Simulation summary

Hf₅C₄N (#12), (110)-oriented surface, 12.3 Å film by DFT-PBEsol => specific surface energy 3.8 J/m²
9R Li (#166), (0001)-oriented surface, 14.9 Å film by DFT (r2SCAN) => specific surface energy 0.5 J/m²
FeAlGe (P4/nmm), (001) surface, 10.9 Å film by hybrid DFT (HSE06) (remark: doubtful: it includes the strain energy of another functional's geometry) => specific surface energy 1.5 J/m²
lanthanum scandium bismuth phosphide La₂Sc₂Bi₂P (#139), (100)-oriented surface, 12.1 Å film by optPBE-vdW (remark: doubtful: it includes the strain energy of another functional's geometry) => specific surface energy 0.8 J/m²
Ti₃CN₂ (#63), (010)-oriented surface, 12.7 Å film by N12 (remark: doubtful: it includes the strain energy of another functional's geometry) => specific surface energy 1.6 J/m²
intermetallic ScHfRhZn (#99), (110)-oriented surface, 6.9 Å film by DFT (r2SCAN) => specific surface energy 1.6 J/m²
In₄AlP₄Sb (#119), (100)-oriented surface, 4.2 Å film by MS0 (remark: doubtful: it includes the strain energy of another functional's geometry) => specific surface energy 0.5 J/m²
Pb2Cd2SnSe5 (R-3m), (100) surface, 10.7 Å film by DFT-PBEsol => specific surface energy 0.6 J/m²
PtBiS (P213), (001) surface, 12.6 Å film by DFT-PBEsol => specific surface energy 0.5 J/m²
intermetallic Mg₃Bi₂ (#167), (0001)-oriented surface, 17.2 Å film by WC (remark: doubtful: it includes the strain energy of another functional's geometry) => specific surface energy 0.4 J/m²
intermetallic NiYb (#62), (010)-oriented surface, 7.8 Å film by DFT-PBEsol (remark: doubtful) => specific surface energy 1.4 J/m²
Na3TaS4 (I-42m), (100) surface, 12.3 Å film by r²SCAN+SOC (remark: doubtful: it includes the strain energy of another functional's geometry) => specific surface energy 0.4 J/m²